{"compound": "monoclinic Sr3La4Te8", "space_group": "C2/m", "method": "hybrid DFT (HSE06)", "calculated band gap [eV]": 0.00}
{"compound": "tetragonal La2MgN2Cl2", "space_group": "I4/mmm", "method": "hybrid DFT (HSE06)", "calculated band gap [eV]": 1.52}
{"compound": "monoclinic C15H19NO3", "space_group": "P2_1", "method": "r²SCAN+rVV10", "calculated band gap [eV]": 4.32}
{"compound": "NpTaO6", "space_group": "C2/m", "method": "hybrid DFT (HSE06)", "calculated band gap [eV]": 2.51}
{"compound": "Na3TbDy2O6", "space_group": "C2/m", "method": "hybrid DFT (HSE06)", "remark": "4f levels left out", "calculated band gap [eV]": 5.82}
{"compound": "tetragonal Ca2Sb", "space_group": "I4/mmm", "method": "r²SCAN+rVV10", "calculated band gap [eV]": 0.08}
{"compound": "Cr4VTe8", "space_group": "P-3m1", "method": "hybrid DFT (HSE06)", "calculated band gap [eV]": 0.00}
{"compound": "orthorhombic Ba3Hf2Se7", "space_group": "Cmmm", "method": "r²SCAN+rVV10", "calculated band gap [eV]": 0.57}
{"compound": "trigonal LuAg2ScO4", "space_group": "P-3m1", "method": "hybrid DFT (HSE06)", "calculated band gap [eV]": 3.54}
{"compound": "orthorhombic LiAsF6·H2O", "space_group": "Imma", "method": "GW (G₀W₀@r²SCAN)", "calculated band gap [eV]": 10.48}
{"compound": "orthorhombic NaAgGeBr4", "space_group": "Imma", "method": "hybrid DFT (HSE06)", "calculated band gap [eV]": 3.15}
{"compound": "Li(N2H4)(BH4)", "space_group": "Cc", "method": "r²SCAN+rVV10", "calculated band gap [eV]": 6.42}
{"compound": "C7H5MgNO5", "space_group": "P21/c", "method": "hybrid DFT (HSE06)", "calculated band gap [eV]": 4.57}
{"compound": "rock-salt PbSe", "method": "hybrid DFT (HSE06)", "calculated band gap [eV]": 0.72, "experiment": "band gap = 0.28 eV (cubic)"}
{"compound": "Tl3AgMo2O8", "space_group": "P-3m1", "method": "hybrid DFT (HSE06)", "calculated band gap [eV]": 4.19}
{"compound": "triclinic TlAg2OsCl8", "space_group": "P-1", "method": "hybrid DFT (HSE06)", "calculated band gap [eV]": 0.43}
{"compound": "monoclinic RuAsTe", "space_group": "P2_1/c", "method": "hybrid DFT (HSE06)", "calculated band gap [eV]": 1.64}
{"compound": "orthorhombic Na5MnS4", "space_group": "Pmmn", "method": "hybrid DFT (HSE06)", "calculated band gap [eV]": 1.11}
{"compound": "tetragonal Rb2Eu2BiSb", "space_group": "P4mm", "method": "hybrid DFT (HSE06)", "calculated band gap [eV]": 1.47}
{"compound": "triclinic MgCoP2O7", "space_group": "P-1", "method": "hybrid DFT (HSE06)", "calculated band gap [eV]": 4.94}
{"compound": "orthorhombic Nd2NiO4", "space_group": "Cmce", "method": "hybrid DFT (HSE06)", "remark": "4f levels left out", "calculated band gap [eV]": 3.68}
{"compound": "MnCoSb2", "space_group": "Pmma", "method": "hybrid DFT (HSE06)", "calculated band gap [eV]": 0.00}
{"compound": "orthorhombic Ca6Pd2Sn", "space_group": "Immm", "method": "DFT (r2SCAN)", "calculated band gap [eV]": 0.00}
{"compound": "orthorhombic Ag3Au4", "space_group": "Immm", "method": "DFT (r2SCAN)", "calculated band gap [eV]": 0.00}
{"compound": "monoclinic HgOsO4", "space_group": "C2/c", "method": "hybrid DFT (HSE06)", "calculated band gap [eV]": 0.00}
{"compound": "cubic ScNiRhSn", "space_group": "F-43m", "method": "hybrid DFT (HSE06)", "calculated band gap [eV]": 0.00}
{"compound": "monoclinic C6H4N3NaO3S", "space_group": "P2_1/c", "method": "hybrid DFT (HSE06)", "calculated band gap [eV]": 4.34}
{"compound": "monoclinic TlBiBr4", "space_group": "C2/c", "method": "hybrid DFT (HSE06)", "calculated band gap [eV]": 3.41}
{"compound": "triclinic C9H14AgN3O5", "space_group": "P-1", "method": "hybrid DFT (HSE06)", "calculated band gap [eV]": 2.34}
{"compound": "tetragonal LiBaSF", "space_group": "P4/nmm", "method": "hybrid DFT (HSE06)", "calculated band gap [eV]": 4.62}
{"compound": "SrCm2F8", "space_group": "C2/m", "method": "hybrid DFT (HSE06)", "calculated band gap [eV]": 7.01}
{"compound": "monoclinic Cr(BF4)2", "space_group": "C2/c", "method": "hybrid DFT (HSE06)", "calculated band gap [eV]": 4.28}